DFT results

(0001)-oriented AlAg6 surface (R-3), 11.6 Å thin film by DFT-LDA (remark: doubtful: it includes the strain energy of another functional's geometry) -> surface energy 1.3 J m-2